the gas-phase dissociative ionization e⁻ + Rh(NH2)(chd) → Rh(NH2)⁺ + chd + 2 e⁻ (chd: 1,3-cyclohexadiene) was studied in PBE0-D3(BJ)//ωB97X-D3(BJ) (remark: not checked against measurements), where its thermodynamic energy threshold E_thr at 0 K equals 10.37 eV.